DFT-LDA run on Mn2AuSi (P4/mmm) finished: formation energy = -0.06 eV/atom
SCAN run on PbSi3C2Ge2 (Cmm2, No. 35) (remark: doubtful: it includes the strain energy of another functional's geometry) finished: formation energy = 0.45 eV/atom
AM05 run on LaAsS3 (P21/m) (remark: doubtful: it includes the strain energy of another functional's geometry) finished: formation energy = -1.24 eV/atom
GGA-PBE run on RuCoNi2Si8 (ruthenium cobalt nickel silicide) (R-3m, No. 166) finished: formation energy = -0.38 eV/atom